DFT results

IrSi (space group No. 62) (ideal stoichiometry) was studied in RPBE + transition-state theory with r2SCAN vibrations (remark: the same calculation in r2SCAN missed its lab check on diffusion in compounds; the perfect crystal would probably distort at 0 K; a lower path may exist; the crystal distorts easily, so it may depend on the cell; may not be converged with the cell's size), where its diffusion activation energy Q of Si in the c direction at 300 °C (net atomic transport, not tracer) equals 3.16 eV, its base-10 logarithm of the net-transport diffusion coefficient of silicon along [001], as distinct from its tracer value, in cm²/s at 100 °C equals -46.7, its base-10 logarithm of the net-transport diffusion coefficient of silicon along [001], as distinct from its tracer value, in cm²/s at 300 °C equals -31.8 and its base-10 logarithm of the net-transport diffusion coefficient of silicon along [001], as distinct from its tracer value, in cm²/s at 400 °C equals -27.7.
LuSi (space group No. 63) (off-stoichiometric, +0.2 at.% Lu) was studied in RPBE + transition-state theory with r2SCAN vibrations (remark: the same calculation in r2SCAN missed its lab check on diffusion in compounds; a lower path may exist), where its activation energy for net-transport (not tracer) diffusion of Si along the a axis at 300 °C equals 3.12 eV, its log10 D_Si (cm²/s) at 100 °C, ∥ a, net transport, not tracer equals -45.0, its log10 D_Si (cm²/s) at 300 °C, ∥ a, net transport, not tracer equals -30.1 and its log10 D_Si (cm²/s) at 400 °C, ∥ a, net transport, not tracer equals -26.1.